{"compound": "clean m-HfO₂(001)", "system": "surface Hf atom (bonded to 5 O, and to F of the adsorbate; 0.9 Å below the adsorbate-free surface's top heavy atom; Hf-O 1.92 to 2.41 Å, Hf-adsorbate F 2.08 Å) beside reacted hexafluorobutadiene (split into C4F4 (on Hf and O) and 2 × F (on Hf)), coverage 0.95 per nm²", "method": "r2SCAN on r2SCAN+rVV10 geometries", "remark": "the surface is metastable, as it has a lower form; other products may be lower", "net Bader charge of the hafnium atom in the ground state [e]": 2.61, "net Bader charge of the core-ionized hafnium atom, core-hole charge included [e]": 2.76}